| compound | case | theory | remark | result |
|---|---|---|---|---|
| the aqueous cleavage of the Si-N bond of SiF3-NH2 (a cluster model of silicon nitride) by HF | 3 further explicit waters, etchant at 1 mol/L, associative path | ωB97M-V/C-PCM//B3LYP-D4 | this method missed its lab check | Gibbs free energy of the reactant complex relative to the separated reactants at 25 °C 29.9 kJ mol⁻¹; ΔG‡(TS1) relative to separated reactants (Si–F formation + 2 H transfers, 25 °C) 35.9 kJ mol⁻¹; Gibbs free energy at 25 °C of adduct intermediate Int1 referenced to the infinitely separated reactants 8.1 kJ mol⁻¹; ΔG of the second intermediate vs. separated reactants (adduct, 25 °C) -52.0 kJ mol⁻¹; relative Gibbs energy of the third transition state (Si-O bond formation, 25 °C, separated reactants = 0) -38.9 kJ mol⁻¹; free energy of adduct intermediate IM3 with respect to the isolated reactants at 25 °C -74.2 kJ mol⁻¹ |
| aqueous cleavage of the Si-F bond of Si(OSiH3)3-F (a cluster model of fluorinated SiO2) by NH3 | with 3 extra explicit water molecules and 1 M etchant, via an associative route | ωB97M-V/C-PCM//B3LYP-D4 | this method missed its lab check | Gibbs free energy of the reactant complex relative to the separated reactants at 25 °C 34.3 kJ mol⁻¹; free energy of the Si–N bond-forming transition state TS1 relative to the isolated reactants at 25 °C 59.4 kJ mol⁻¹; ΔG_IM relative to the sum of the isolated reactants (adduct intermediate, T = 25 °C) 34.5 kJ mol⁻¹; ΔG of TS2 vs. separated reactants (Si–F cleavage, 25 °C) 99.5 kJ mol⁻¹; G_rel of the product complex (25 °C, reference: infinitely separated reactants) 68.8 kJ mol⁻¹ |
| cleavage of the Ga–N bond by HBr in water for the Ga(OH)2(H2O)-NHGa(OH)2(H2O) cluster model of GaN | 3 additional explicit water molecules, 1 M preassociated etchant, incoming ligand binds to the metal first | r2SCAN-D4/SMD//B3LYP-D4 | this method missed its lab check; includes the metal's uptake of water; the metal may hold too few waters; forms with a further bridge, which can be much lower, were left out | Gibbs free energy of the reactant complex relative to the separated reactants at 25 °C -30.1 kJ mol⁻¹; free energy of the Ga–Br bond-forming transition state TS1 relative to the isolated reactants at 25 °C -15.4 kJ mol⁻¹; ΔG of the intermediate vs. separated reactants (bond intact, new ligand other than H2O on the metal, 25 °C) -47.3 kJ mol⁻¹; ΔG of TS2 vs. separated reactants (Ga–N cleavage, 25 °C) 9.9 kJ mol⁻¹; G_rel of the product complex (25 °C, reference: infinitely separated reactants) -64.9 kJ mol⁻¹ |
| H2O2-induced Sn–N bond breaking without O–O dissociation at an oxidized tin nitride surface in water (cluster model: Sn(OH)3-NHSn(OH)3) | 3 added explicit waters, c(etchant) = 1 mol/L, via initial addition of the new group to the metal | PBE0-D3(BJ)/SMD//B3LYP-D4 | this method missed its lab check; includes the metal's uptake of water; the metal may hold too few waters; forms with a further bridge, which can be much lower, were left out | Gibbs free energy of the reactant complex relative to the separated reactants at 25 °C -86.7 kJ mol⁻¹; Gibbs energy of the first transition state relative to the separated reactants (Sn-O forms, Sn-O breaks and H transfer, 25 °C) 18.0 kJ/mol; ΔG of the intermediate vs. separated reactants (bond intact, new ligand other than H2O on the metal, 25 °C) -76.1 kJ mol⁻¹; ΔG of TS2 vs. separated reactants (Sn–N cleavage, 25 °C) -20.4 kJ mol⁻¹; G_rel of the product complex (25 °C, reference: infinitely separated reactants) -78.3 kJ mol⁻¹ |
| Si–N bond cleavage by HF2⁻ at Si(OH)2-NH in the Si(OH)2NH(SiH2NH) ring (silicon nitride cluster model) in aqueous solution | with 3 extra explicit water molecules and 1 M etchant, via an associative route | r2SCAN-D4/SMD//B3LYP-D4 | this method missed its lab check | Gibbs free energy of the reactant complex relative to the separated reactants at 25 °C 7.6 kJ mol⁻¹; free energy of the Si–F bond-forming transition state TS1 relative to the isolated reactants at 25 °C 31.8 kJ mol⁻¹; ΔG_IM relative to the sum of the isolated reactants (adduct intermediate, T = 25 °C) -73.0 kJ mol⁻¹; ΔG of TS2 vs. separated reactants (Si–N cleavage, 25 °C) -58.5 kJ mol⁻¹; G_rel of the product complex (25 °C, reference: infinitely separated reactants) -118.6 kJ mol⁻¹ |
| the aqueous cleavage of the In-As bond of In(OH)2(H2O)-AsH2 (a cluster model of InAs) by acid hydrolysis with H3O⁺ | 3 further explicit waters, etchant at 1 mol/L, hydrolysis | LC-ωPBE-D3(BJ)/SMD//B3LYP-D4 | this method missed its lab check; includes the metal's uptake of water; the metal may hold too few waters | Gibbs free energy of the reactant complex relative to the separated reactants at 25 °C -31.6 kJ mol⁻¹; Gibbs energy of the first transition state relative to the separated reactants (3 H transfers, 25 °C) 50.2 kJ/mol; Gibbs free energy of the intermediate (bond intact, no new ligand other than water on the metal) relative to the separated reactants at 25 °C -6.8 kJ mol⁻¹; ΔG of TS2 vs. separated reactants (In–As cleavage, 25 °C) 21.4 kJ mol⁻¹; G_rel of the product complex (25 °C, reference: infinitely separated reactants) 10.2 kJ mol⁻¹ |
| the aqueous cleavage of the Si-C bond of SiF3-CH3 (a cluster model of a low-k organosilicate) by water | 4 further explicit waters, in pure water, associative path | PBE0-D3(BJ)/SMD//B3LYP-D4 | this method missed its lab check | Gibbs free energy of the reactant complex relative to the separated reactants at 25 °C 28.8 kJ mol⁻¹; free energy of the Si–O bond-forming transition state TS1 relative to the isolated reactants at 25 °C 44.4 kJ mol⁻¹; Gibbs free energy at 25 °C of adduct intermediate Int1 referenced to the infinitely separated reactants 34.3 kJ mol⁻¹; ΔG(separated reactants → TS2) at 25 °C (H transfer) 36.8 kJ mol⁻¹; ΔG of the second intermediate vs. separated reactants (adduct, 25 °C) 34.4 kJ mol⁻¹; Gibbs energy of the third transition state relative to the separated reactants (Si-C breaks and H transfer, 25 °C) 148.2 kJ/mol |
| the aqueous cleavage of the Si-O bond of SiF2-O in the ring SiF2O(SiH2O)2 (a cluster model of strained SiO2) by HF | 3 further explicit waters, etchant at 1 mol/L, associative path | PBE0-D3(BJ)/SMD//B3LYP-D4 | this method missed its lab check | Gibbs free energy of the reactant complex relative to the separated reactants at 25 °C 23.8 kJ mol⁻¹; ΔG‡(TS1) relative to separated reactants (Si–F formation + 2 H transfers, 25 °C) 45.2 kJ mol⁻¹; ΔG_IM relative to the sum of the isolated reactants (adduct intermediate, T = 25 °C) 28.0 kJ mol⁻¹; free energy of the second transition state (Si–O bond breaking and hydrogen transfer) with respect to the isolated reactants at 25 °C 38.7 kJ mol⁻¹; G_rel of the product complex (25 °C, reference: infinitely separated reactants) 11.8 kJ mol⁻¹ |
| aqueous cleavage of the Si-O bond of Si(OSiH3)2(CH3)-OSiH3 (a cluster model of a low-k organosilicate) by water (helped by NH4⁺) | with 3 extra explicit water molecules and 1 M etchant, via an associative route | ωB97M-V/C-PCM//B3LYP-D4 | this method missed its lab check | Gibbs free energy of the reactant complex relative to the separated reactants at 25 °C 40.6 kJ mol⁻¹; ΔG‡(TS1) relative to separated reactants (Si–O formation + 2 H transfers, 25 °C) 130.9 kJ mol⁻¹; ΔG_IM relative to the sum of the isolated reactants (adduct intermediate, T = 25 °C) 120.3 kJ mol⁻¹; G_rel of the product complex (25 °C, reference: infinitely separated reactants) 44.8 kJ mol⁻¹ |
| Si–C acid hydrolysis by H3O⁺(aq) in SiC or SiCO modeled as a Si(CH2SiH3)(OH)2-CH2SiH3 cluster | 3 additional explicit water molecules, 1 M etchant, direct pathway without adduct formation | ωB97M-V/C-PCM//B3LYP-D4 | this method missed its lab check; probably too high, as the hydronium must stay beside the bond | Gibbs free energy of the reactant complex relative to the separated reactants at 25 °C 27.8 kJ mol⁻¹; Gibbs free energy of the first transition state (H transfer) relative to the separated reactants at 25 °C 153.7 kJ mol⁻¹; free energy of the intermediate before bond cleavage with respect to the isolated reactants at 25 °C 118.5 kJ mol⁻¹; G_rel of the product complex (25 °C, reference: infinitely separated reactants) -37.5 kJ mol⁻¹ |
| the aqueous cleavage of the Zn-O bond of Zn(OH)(H2O)2-OIn(OH)2(H2O) (a cluster model of an oxide of In, Ga, Zn or Sn, such as IGZO or ITO) by H2O2 (keeping its O-O bond) | 3 further explicit waters, etchant at 1 mol/L, a path on which the metal first binds the new group | LC-ωPBE-D3(BJ)/SMD//B3LYP-D4 | this method missed its lab check; includes the metal's uptake of water; the metal may hold too few waters; forms with a further bridge, which can be much lower, were left out | Gibbs free energy of the reactant complex relative to the separated reactants at 25 °C -5.0 kJ mol⁻¹; ΔG‡(TS1) relative to separated reactants (Zn–O formation + 2 H transfers, 25 °C) 24.7 kJ mol⁻¹; ΔG of the intermediate vs. separated reactants (bond intact, new ligand other than H2O on the metal, 25 °C) -0.5 kJ mol⁻¹; ΔG of TS2 vs. separated reactants (Zn–O cleavage, 25 °C) 31.8 kJ mol⁻¹; G_rel of the product complex (25 °C, reference: infinitely separated reactants) 18.3 kJ mol⁻¹ |
| the aqueous cleavage of the Al-O bond of Al(OH)2(H2O)-OSi(OH)3 (a cluster model of a silicate of Al) by acid hydrolysis with H3O⁺ | 3 further explicit waters, etchant at 1 mol/L, hydrolysis | DLPNO-CCSD(T)/CBS//B3LYP-D4 plus ωB97M-V/SMD solvation | this method missed its lab check; includes the metal's uptake of water; the metal may hold too few waters; forms with a further bridge, which can be much lower, were left out | Gibbs free energy of the reactant complex relative to the separated reactants at 25 °C -14.0 kJ mol⁻¹; Gibbs energy of activation Δ‡G from separated reactants (aluminum–oxygen bond cleavage, T = 25 °C) 27.5 kJ mol⁻¹; G_rel of the product complex (25 °C, reference: infinitely separated reactants) 11.4 kJ mol⁻¹ |
| cleavage of the W–O bond by H3PO4 in water for the WO2(OH)-OWO2OH cluster model of WO3 | 3 added explicit waters, c(etchant) = 1 mol/L, via initial addition of the new group to the metal | ωB97M-V/SMD//B3LYP-D4 | this method missed its lab check; includes the metal's uptake of water; the metal may hold too few waters; forms with a further bridge, which can be much lower, were left out | Gibbs free energy of the reactant complex relative to the separated reactants at 25 °C -28.8 kJ mol⁻¹; free energy of the W–O bond-forming transition state TS1 relative to the isolated reactants at 25 °C -23.4 kJ mol⁻¹; free energy of intermediate 1 (bond not yet cleaved, new ligand other than water bound to the metal) at 25 °C with respect to the separated reactants -33.5 kJ mol⁻¹; ΔG of TS2 vs. separated reactants (W–O formation, 25 °C) -9.2 kJ mol⁻¹; Gibbs free energy of the second intermediate (bond intact, new non-water ligand on the metal) relative to the separated reactants at 25 °C -16.1 kJ mol⁻¹; G_rel of the product complex (25 °C, reference: infinitely separated reactants) 9.9 kJ mol⁻¹ |
| the aqueous cleavage of the Ga-O bond of Ga(OH)2(H2O)-OIn(OH)2(H2O) (a cluster model of an oxide of In, Ga, Zn or Sn, such as IGZO or ITO) by F⁻ | 3 further explicit waters, etchant at 1 mol/L, a path on which the metal first binds the new group | ωB97M-V/C-PCM//B3LYP-D4 | this method missed its lab check; includes the metal's uptake of water; the metal may hold too few waters; forms with a further bridge, which can be much lower, were left out | Gibbs free energy of the reactant complex relative to the separated reactants at 25 °C -47.1 kJ mol⁻¹; free energy of the Ga–F bond-forming transition state TS1 relative to the isolated reactants at 25 °C -20.3 kJ mol⁻¹; ΔG of the intermediate vs. separated reactants (bond intact, new ligand other than H2O on the metal, 25 °C) -52.8 kJ mol⁻¹; ΔG of TS2 vs. separated reactants (Ga–O cleavage, 25 °C) -34.4 kJ mol⁻¹; G_rel of the product complex (25 °C, reference: infinitely separated reactants) -41.9 kJ mol⁻¹ |
| nucleophilic cleavage of the Ge–H bond in GeH(GeH3)2–H (a cluster model for Ge) by the F⁻ anion in aqueous media | 6 additional explicit water molecules, 1 M etchant, direct pathway without adduct formation | ωB97M-V/SMD//B3LYP-D4 | this method missed its lab check | Gibbs free energy of the reactant complex relative to the separated reactants at 25 °C 20.3 kJ mol⁻¹; Gibbs free energy of activation for Ge–F bond formation, Ge–H bond cleavage and H transfer at 25 °C relative to the separated reactants 159.7 kJ mol⁻¹; G_rel of the product complex (25 °C, reference: infinitely separated reactants) 43.6 kJ mol⁻¹ |
| the aqueous cleavage of the Si-Si bond of Si(SiH3)(SnH3)(OH)-SiH3 (a cluster model of SiGeSn) by HF | 3 further explicit waters, etchant at 1 mol/L, associative path | PBE0-D3(BJ)/SMD//B3LYP-D4 | this method missed its lab check | Gibbs free energy of the reactant complex relative to the separated reactants at 25 °C 17.8 kJ mol⁻¹; ΔG‡(TS1) relative to separated reactants (Si–F formation + 2 H transfers, 25 °C) 60.5 kJ mol⁻¹; ΔG_IM relative to the sum of the isolated reactants (adduct intermediate, T = 25 °C) 45.8 kJ mol⁻¹; G_rel of the product complex (25 °C, reference: infinitely separated reactants) -58.1 kJ mol⁻¹ |
| aqueous-phase reaction of HCl with Ge(GeH3)3–OH (germanium cluster model) that breaks the Ge–O bond | adduct-free direct pathway, 1 M etchant as a preformed complex, 3 added explicit waters | LC-ωPBE-D3(BJ)/SMD//B3LYP-D4 | this method missed its lab check | Gibbs free energy of the reactant complex relative to the separated reactants at 25 °C 3.8 kJ mol⁻¹; free energy of activation for Ge–Cl bond formation with Ge–O bond cleavage and 2 hydrogen transfers at 25 °C, measured from the isolated reactants 24.2 kJ mol⁻¹; G_rel of the product complex (25 °C, reference: infinitely separated reactants) -13.8 kJ mol⁻¹ |
| aqueous oxidation of the Si-Si bond of SiH3-SiH3 (a cluster model of silicon) by HO2⁻ | 3 more waters included explicitly, 1 mol dm⁻³ etchant, oxidation proceeds stepwise | ωB97M-V/SMD//B3LYP-D4 | this method missed its lab check | Gibbs free energy of the reactant complex relative to the separated reactants at 25 °C 26.9 kJ mol⁻¹; free energy of the Si–O bond-forming transition state TS1 relative to the isolated reactants at 25 °C 31.6 kJ mol⁻¹; free energy of the intermediate before bond cleavage with respect to the isolated reactants at 25 °C 20.1 kJ mol⁻¹; TS2 free energy at 25 °C referenced to infinitely separated reactants (Si-O bond making, Si-Si and O-O bond breaking) 50.9 kJ mol⁻¹; G_rel of the product complex (25 °C, reference: infinitely separated reactants) -506.8 kJ mol⁻¹ |
| HF/H3O⁺ pathway for Si–O cleavage of the SiO_xN_y model cluster Si(NHSiH3)2(OH)-OSiH3 in water | explicit solvation by 3 extra waters, 1 molar etchant in preassociated form, associative channel | ωB97M-V/SMD//B3LYP-D4 | this method missed its lab check | Gibbs free energy of the reactant complex relative to the separated reactants at 25 °C 14.2 kJ mol⁻¹; ΔG at 25 °C from the separated reactants to the first transition state (Si–F bond formation with hydrogen transfer) 27.7 kJ mol⁻¹; Gibbs free energy at 25 °C of adduct intermediate Int1 referenced to the infinitely separated reactants -18.9 kJ mol⁻¹; ΔG(separated reactants → TS2) at 25 °C (H transfer) -1.3 kJ mol⁻¹; ΔG of the second intermediate vs. separated reactants (adduct, 25 °C) -33.5 kJ mol⁻¹; relative Gibbs energy of the third transition state (Si-O bond formation, 25 °C, separated reactants = 0) -14.1 kJ mol⁻¹ |
| Sn–O bond cleavage in Sn(OH)3-OSn(OH)3 (a cluster model of SnO2) by HF together with H3O⁺ in aqueous solution | 3 additional explicit water molecules, 1 M preassociated etchant, incoming ligand binds to the metal first | ωB97M-V/SMD//B3LYP-D4 | this method missed its lab check; includes the metal's uptake of water; the metal may hold too few waters; forms with a further bridge, which can be much lower, were left out | Gibbs free energy of the reactant complex relative to the separated reactants at 25 °C -97.1 kJ mol⁻¹; free energy of the Sn–F bond-forming transition state TS1 relative to the isolated reactants at 25 °C -75.3 kJ mol⁻¹; ΔG of the intermediate vs. separated reactants (bond intact, new ligand other than H2O on the metal, 25 °C) -147.0 kJ mol⁻¹; ΔG of TS2 vs. separated reactants (Sn–O cleavage, 25 °C) -100.2 kJ mol⁻¹; G_rel of the product complex (25 °C, reference: infinitely separated reactants) -111.4 kJ mol⁻¹ |
| HF2⁻-mediated Si–N bond breaking in the Si(NH2)2(OH)-NH2 cluster model of silicon nitride in water | with 3 extra explicit water molecules and 1 M etchant, via an associative route | LC-ωPBE-D3(BJ)/SMD//B3LYP-D4 | this method missed its lab check | Gibbs free energy of the reactant complex relative to the separated reactants at 25 °C 10.5 kJ mol⁻¹; free energy of the Si–F bond-forming transition state TS1 relative to the isolated reactants at 25 °C 35.7 kJ mol⁻¹; Gibbs free energy at 25 °C of adduct intermediate Int1 referenced to the infinitely separated reactants -19.7 kJ mol⁻¹; ΔG of the second intermediate vs. separated reactants (adduct, 25 °C) -29.7 kJ mol⁻¹; ΔG of TS2 vs. separated reactants (Si–N cleavage, 25 °C) -9.6 kJ mol⁻¹; G_rel of the product complex (25 °C, reference: infinitely separated reactants) -22.0 kJ mol⁻¹ |
| Ge–H bond oxidation by peracetic acid (PAA) in water for the Ge(GeH3)2(SiH3)-H cluster model of SiGe | extra explicit H2O: 3, etchant: 1 mol/L, mechanism: one-step oxidation | LC-ωPBE-D3(BJ)/SMD//B3LYP-D4 | this method missed its lab check | Gibbs free energy of the reactant complex relative to the separated reactants at 25 °C 17.9 kJ mol⁻¹; Gibbs free energy of the transition state (Ge–O and H–O formation, Ge–H and O–O cleavage) relative to the separated reactants at 25 °C 138.8 kJ mol⁻¹; G_rel of the product complex (25 °C, reference: infinitely separated reactants) -342.5 kJ mol⁻¹ |
| the aqueous oxidation of the Si-Sn bond of SiH2(OH)-SnH3 (a cluster model of SiGeSn) by H2O2 | 3 further explicit waters, etchant at 1 mol/L, multistep oxidation | ωB97M-V/C-PCM//B3LYP-D4 | this method missed its lab check | Gibbs free energy of the reactant complex relative to the separated reactants at 25 °C 28.1 kJ mol⁻¹; TS1 Gibbs energy at 25 °C referenced to the separated reactants (silicon–oxygen bond formation, silicon–tin bond cleavage and hydrogen transfer) 60.8 kJ mol⁻¹; relative free energy of the post-cleavage intermediate carrying a new group on its center (25 °C, sum of isolated reactants set to zero) 53.1 kJ mol⁻¹; Gibbs energy of the second transition state relative to the separated reactants (Sn-O forms, O-O breaks and H transfer, 25 °C) 83.4 kJ/mol; G_rel of the product complex (25 °C, reference: infinitely separated reactants) -434.3 kJ mol⁻¹ |
| HF2⁻-induced splitting of SiH(OH)2-GeH3 (SiGe model cluster) at its Si–Ge bond under aqueous conditions | with 3 extra explicit water molecules and 1 M etchant, via an associative route | ωB97M-V/SMD//B3LYP-D4 | this method missed its lab check | Gibbs free energy of the reactant complex relative to the separated reactants at 25 °C 11.6 kJ mol⁻¹; free energy of the Si–F bond-forming transition state TS1 relative to the isolated reactants at 25 °C 45.6 kJ mol⁻¹; Gibbs free energy at 25 °C of adduct intermediate Int1 referenced to the infinitely separated reactants 22.0 kJ mol⁻¹; ΔG of TS2 vs. separated reactants (Si–Ge cleavage, 25 °C) 32.3 kJ mol⁻¹; second-intermediate free energy referenced to the free reactants (bond broken, entering group bonded to the centre, 25 °C) 8.5 kJ mol⁻¹; ΔG(TS3, 3 H transfers) vs. separated reactants at 25 °C 18.0 kJ mol⁻¹ |
| cleavage of the Ga–As bond by HF in water for the Ga(OH)2(H2O)-AsH2 cluster model of GaAs | 3 added explicit waters, c(etchant) = 1 mol/L, via initial addition of the new group to the metal | PBE0-D3(BJ)/SMD//B3LYP-D4 | this method missed its lab check; includes the metal's uptake of water; the metal may hold too few waters | Gibbs free energy of the reactant complex relative to the separated reactants at 25 °C -14.7 kJ mol⁻¹; free energy of the Ga–F bond-forming transition state TS1 relative to the isolated reactants at 25 °C 31.5 kJ mol⁻¹; free energy of intermediate 1 (bond not yet cleaved, new ligand other than water bound to the metal) at 25 °C with respect to the separated reactants -32.9 kJ mol⁻¹; ΔG(separated reactants → TS2) at 25 °C (H transfer) 37.9 kJ mol⁻¹; Gibbs free energy of the second intermediate (bond intact, new non-water ligand on the metal) relative to the separated reactants at 25 °C 4.8 kJ mol⁻¹; Gibbs free energy of TS3 (Ga-As bond cleavage) relative to the separated reactants at 25 °C 7.0 kJ mol⁻¹ |
| Si nitride Si-N bond cleavage by HF + H3O⁺ (Si(NHSiH3)(NH2)2-NHSiH3 cluster, water as solvent) | explicit solvation by 3 extra waters, 1 molar etchant in preassociated form, associative channel | LC-ωPBE-D3(BJ)/SMD//B3LYP-D4 | this method missed its lab check | Gibbs free energy of the reactant complex relative to the separated reactants at 25 °C -34.6 kJ mol⁻¹; free energy of the Si–F bond-forming transition state TS1 relative to the isolated reactants at 25 °C -16.1 kJ mol⁻¹; Gibbs free energy at 25 °C of adduct intermediate Int1 referenced to the infinitely separated reactants -105.6 kJ mol⁻¹; ΔG of TS2 vs. separated reactants (Si–O formation, 25 °C) -58.3 kJ mol⁻¹; ΔG of the second intermediate vs. separated reactants (adduct, 25 °C) -89.6 kJ mol⁻¹; free energy of adduct intermediate IM3 with respect to the isolated reactants at 25 °C -65.5 kJ mol⁻¹ |
| cleavage of the Ga–O bond by HF in water for the GaF2(H2O)-OGa(OH)2(H2O) cluster model of Ga2O3 | 3 added explicit waters, c(etchant) = 1 mol/L, via initial addition of the new group to the metal | ωB97M-V/SMD//B3LYP-D4 | this method missed its lab check; includes the metal's uptake of water; the metal may hold too few waters; forms with a further bridge, which can be much lower, were left out | Gibbs free energy of the reactant complex relative to the separated reactants at 25 °C -10.0 kJ mol⁻¹; ΔG at 25 °C from the separated reactants to the first transition state (Ga–F bond formation with hydrogen transfer) -5.2 kJ mol⁻¹; ΔG of the intermediate vs. separated reactants (bond intact, new ligand other than H2O on the metal, 25 °C) -26.3 kJ mol⁻¹; ΔG of TS2 vs. separated reactants (Ga–O cleavage, 25 °C) -5.7 kJ mol⁻¹; G_rel of the product complex (25 °C, reference: infinitely separated reactants) -21.6 kJ mol⁻¹ |
| the aqueous cleavage of the Si-N bond of Si(NH2)F2-N(SiH3)2 (a cluster model of silicon nitride) by HF | 3 further explicit waters, etchant at 1 mol/L, associative path | r2SCAN-D4/SMD//B3LYP-D4 | this method missed its lab check | Gibbs free energy of the reactant complex relative to the separated reactants at 25 °C 26.8 kJ mol⁻¹; ΔG‡(TS1) relative to separated reactants (Si–F formation + 4 H transfers, 25 °C) 30.8 kJ mol⁻¹; Gibbs free energy at 25 °C of adduct intermediate Int1 referenced to the infinitely separated reactants -36.0 kJ mol⁻¹; ΔG of TS2 vs. separated reactants (Si–O formation, 25 °C) -25.3 kJ mol⁻¹; ΔG of the second intermediate vs. separated reactants (adduct, 25 °C) -49.3 kJ mol⁻¹; ΔG(TS3, 3 H transfers) vs. separated reactants at 25 °C -26.5 kJ mol⁻¹ |
| cleavage of the Ta–O bond by HF in water for the TaO(OH)2-OTaO(OH)2 cluster model of Ta2O5 | 3 added explicit waters, c(etchant) = 1 mol/L, via initial addition of the new group to the metal | ωB97M-V/C-PCM//B3LYP-D4 | this method missed its lab check; includes the metal's uptake of water; the metal may hold too few waters; forms with a further bridge, which can be much lower, were left out | Gibbs free energy of the reactant complex relative to the separated reactants at 25 °C -82.2 kJ mol⁻¹; free energy of the Ta–F bond-forming transition state TS1 relative to the isolated reactants at 25 °C -47.7 kJ mol⁻¹; free energy of intermediate 1 (bond not yet cleaved, new ligand other than water bound to the metal) at 25 °C with respect to the separated reactants -185.4 kJ mol⁻¹; Gibbs free energy change from the isolated reactants to the second transition state (involving 2 H transfers) at 25 °C -89.3 kJ mol⁻¹; Gibbs free energy of the second intermediate (bond intact, new non-water ligand on the metal) relative to the separated reactants at 25 °C -143.1 kJ mol⁻¹; Gibbs free energy of TS3 (Ta-O bond cleavage) relative to the separated reactants at 25 °C -62.0 kJ mol⁻¹ |
| the aqueous cleavage of the Si-O bond of Si(OH)2F-OSiH3 (a cluster model of SiO2) by water | 3 further explicit waters, in pure water, associative path | PBE0-D3(BJ)/SMD//B3LYP-D4 | this method missed its lab check | Gibbs free energy of the reactant complex relative to the separated reactants at 25 °C 3.1 kJ mol⁻¹; free energy of the Si–O bond-forming transition state TS1 relative to the isolated reactants at 25 °C 39.2 kJ mol⁻¹; Gibbs free energy at 25 °C of adduct intermediate Int1 referenced to the infinitely separated reactants 27.9 kJ mol⁻¹; ΔG of the second intermediate vs. separated reactants (adduct, 25 °C) 42.9 kJ mol⁻¹; ΔG‡ for H transfer via TS3 measured from the separated reactants at 25 °C 46.7 kJ mol⁻¹; free energy of adduct intermediate IM3 with respect to the isolated reactants at 25 °C 50.5 kJ mol⁻¹ |
| Si(OH)3-SiH3 + HO2⁻ reaction in water (Si–Si bond oxidation, silicon cluster model) | multistep oxidation pathway, [etchant] = 1 M, without additional explicit water | ωB97M-V/C-PCM//B3LYP-D4 | this method missed its lab check; with so few waters the separated reactants lie too high, so the etchant seems too reactive | Gibbs free energy of the reactant complex relative to the separated reactants at 25 °C -51.5 kJ mol⁻¹; ΔG at 25 °C from the separated reactants to the first transition state (Si–O bond formation with hydrogen transfer) -21.4 kJ mol⁻¹; ΔG_IM relative to the sum of the isolated reactants (adduct intermediate, T = 25 °C) -56.2 kJ mol⁻¹; Gibbs free energy of TS2 (Si–O formation, Si–Si and O–O cleavage, H transfer) relative to the separated reactants at 25 °C -31.5 kJ mol⁻¹; G_rel of the product complex (25 °C, reference: infinitely separated reactants) -592.4 kJ mol⁻¹ |
| OH⁻-mediated Si–N bond breaking in the Si(OH)3-NHSi(OH)3 cluster model of silicon nitride in water | with 3 extra explicit water molecules and 1 M etchant, via an associative route | ωB97M-V/C-PCM//B3LYP-D4 | this method missed its lab check | Gibbs free energy of the reactant complex relative to the separated reactants at 25 °C -22.2 kJ mol⁻¹; ΔG at 25 °C from the separated reactants to the first transition state (Si–O bond formation with hydrogen transfer) 26.2 kJ mol⁻¹; Gibbs free energy at 25 °C of adduct intermediate Int1 referenced to the infinitely separated reactants -4.2 kJ mol⁻¹; ΔG(separated reactants → TS2) at 25 °C (H transfer) 24.8 kJ mol⁻¹; ΔG of the second intermediate vs. separated reactants (adduct, 25 °C) -14.6 kJ mol⁻¹; Gibbs free energy of TS3 (Si-N bond cleavage) relative to the separated reactants at 25 °C -15.3 kJ mol⁻¹ |